Simulation summary

HSE12s run on orthorhombic VCuRb2S4 (space group Fddd, orthorhombic) finished: theoretical minimum direct energy gap = 2.697 eV
r2SCAN+D3(BJ) run on trigonal TaMo2VS8 (space group P3m1, trigonal), point defect Ta_Mo× (site 2 of 2), 36-atom supercell finished: largest on-site spin moment = 0.984 μ_B
HISS run on tetragonal Cu2Au (space group I4_1/amd, tetragonal), (001) facet, 17.2 Å thick film finished: theoretical band gap = 0.00 eV
r2SCAN+rVV10+SOC run on orthorhombic MoTaSe4 (space group Pmma, orthorhombic), isolated sheet, 2 layers thick finished: workfunction = 5.63 eV
r²SCAN run on HfZrTi2As2 (space group I4mm), (100) surface, 5.6 Å film finished: mean nearest-neighbor separation = 2.698 Å, z_max − z_min of the slab's atomic positions = 4.123 Å, closest atom–atom distance = 2.629 Å
WC run on tetragonal HgAg2SiSe4 (space group I-42m, tetragonal), (100) facet, 8.8 Å thick film finished: electron affinity = 5.03 eV
PBEsol run on triclinic ordered AgZnAl0.75Ga0.25Te3 (space group P1, triclinic) finished: me* = 0.08 m₀
PBEsol+SOC run on brannerite-type Ti2UO6 finished: largest on-site spin moment = 1.339 μ_B, highest atom-resolved orbital moment mL in absolute value = 2.303 μ_B
r2SCAN+D3(BJ)+SOC run on orthorhombic Bi2SSe2 (space group Pnma, orthorhombic), (100) facet, 11.5 Å thick film finished: theoretical minimum direct energy gap = 0.984 eV
PET-OMAD-S (machine-learned potential) run on Pt2Ni12Ge7 (space group P-6), Si substituting for Ge (site 1 of 3), 1 in 14 finished: substitution energy E_sub = -0.67 eV
MACE-MPA-0 (machine-learned potential) run on SrRh2B2 (space group Fddd), O substituting for B, 1 in 12 finished: substitution energy E_sub = -0.48 eV
HSE06 run on tetragonal ordered YGa0.2Al0.8 (space group P4/mmm, tetragonal), (110) facet, 10.1 Å thick film finished: workfunction = 3.31 eV
r²SCAN run on orthorhombic ordered YP0.75Sb0.25 (space group Cmmm, orthorhombic) finished: heat of formation = -1.72 eV atom⁻¹
PBE0 run on cubic SrTiO3 (space group Pm-3m), Ir substituting for Ti, 1 in 8 (remark: doubtful) finished: theoretical width of the largest electronic gap close to EF = 1.630 eV; vs expt.: undoped SrTiO3 (Pm-3m): band gap 3.2 eV (298 K)
r²SCAN run on Sc2MnNi3 (space group P63/mmc) finished: net magnetic moment μ = 0.60 Bohr magnetons per atom
r2SCAN+D3(BJ)-ATM run on orthorhombic CuSrO2 (space group Cmcm, orthorhombic), (100) facet, 5.4 Å thick film finished: workfunction = 2.98 eV
GFN1-xTB (tight binding) run on Ge7Si5 (space group Pm) finished: theoretical width of the largest electronic gap close to EF = 0.240 eV, theoretical occupied-unoccupied gap = 0.240 eV
TM run on tetragonal HgP2 (space group P4_32_12, tetragonal), (001) facet, 19.6 Å thick film finished: ionization energy = 4.79 eV
PBEsol run on MnNi3Zn2 (space group P-3m1), Pd substituting for Ni (next to 1 Mn and 7 Zn), 1 in 18 finished: a-axis lattice constant = 4.035 Å, c-axis length = 9.903 Å, average nearest-neighbor distance at the 8-coordinate dopant site = 2.544 Å, change in average atomic volume = 1.237 %
PBEsol run on monoclinic SnPb4Se4Te (space group Cm, monoclinic), point defect V_Pb× (site 4 of 4), 30-atom supercell, elemental reference states finished: defect formation enthalpy ΔHf = 1.71 eV
MEAM (force field) run on tetragonal Ni3Pd (space group P4/mmm, tetragonal) finished: mean atomic volume = 12.0 Å³/atom
HSE06 run on MgZr2In (space group I4/mmm), neutral N interstitial, 32-atom cell finished: electronic DOS in a window of about ±0.4 eV centered on the Fermi energy = 0.650 states/eV per atom
r²SCAN run on monoclinic ordered LuAl0.25Ga0.75C (space group Cm, monoclinic) finished: mean nearest-neighbour (NN) distance of aluminum for a coordination number of 2 = 2.034 Å
PBEsol run on monoclinic Pt3Mo8W (space group P2/m, monoclinic), point defect Pt_Mo× (site 4 of 5), 24-atom supercell finished: electronic DOS in a window of about ±0.4 eV centered on the Fermi energy = 0.798 states/eV per atom
SCAN+rVV10 run on Pt8Ge (space group I4/mmm), (001) surface, 5.9 Å film (remark: doubtful: it includes the strain energy of another functional's geometry) finished: surface energy per unit area = 2.18 J m⁻²
PBEsol+DMFT run on MnBiSe2Br, (001) film, about 13 Å thick, with Sb for the outermost Bi finished: largest lasting magnetic moment of any d shell in the paramagnetic regime = 4.799 μ_B, largest unscreened (instantaneous) d-shell local moment = 4.820 μ_B
PBEsol run on orthorhombic Fe6B2Ge (space group Immm, orthorhombic) finished: a-axis lattice constant = 6.624 Å, cell parameter along the b axis = 6.935 Å, c-axis length = 7.595 Å
PBEsol run on trigonal NbTa2 (space group P-3m1, trigonal), (10-10) facet, 4.0 Å thick film finished: electronic DOS in a window of about ±0.2 eV centered on the Fermi energy = 1.652 states/eV per atom
HSEsol run on rhombohedral NdOF, (11-20) facet, 3.9 Å thick film finished: electron affinity = 1.09 eV
r2SCAN+rVV10 run on trigonal ZnS (space group P3m1, trigonal), point defect Ru_Zn (site 5 of 8), 1/24 substitution finished: total spin magnetic moment of the cell = 2 μ_B, largest on-site spin moment = 1.302 μ_B
r²SCAN run on tetragonal Pd9NbHf2 (space group P4/mmm, tetragonal) finished: electronic DOS in a window of about ±0.4 eV centered on the Fermi energy = 0.729 states/eV per atom
r2SCAN+rVV10 run on scheelite HfGeO4, point defect Mn_Hf, 1/4 substitution finished: total spin magnetic moment of the cell = 3 μ_B, largest on-site spin moment = 2.792 μ_B